Calculated properties

Ca2 O8 Ti3 (space group C2/m)
functional: Boltzmann equation in r²SCAN
relative coherence contribution to the lattice thermal conductivity at room temperature (BTE, r2SCAN): 25.93 %
highest-to-lowest directional ratio of lattice thermal conductivity κ_l at room temperature obtained by solving the BTE with r2SCAN force constants: 1.20
lattice thermal conductivity along the least conductive direction at room temperature (BTE, r2SCAN): 2.77 W/(m·K)
average phonon broadening relative to mode frequency at room temperature from the BTE with the r2SCAN functional: 7.12 %
average lattice thermal conductivity at room temperature (r2SCAN): 3.06 W/(m·K)

Rb3SbSe4 (space group Pnma), (111) surface
functional: r²SCAN+rVV10
surface energy σ: 0.27 J/m^2

As1 Cu3 Se4 (space group I4̄2m)
functional: r²SCAN+rVV10
mean atomic volume: 21.1 Å³/atom

Pd2 Se3 Sn1 (space group P3̄m1), (101̄1) facet
functional: r2SCAN
surface energy σ: 0.43 J/m^2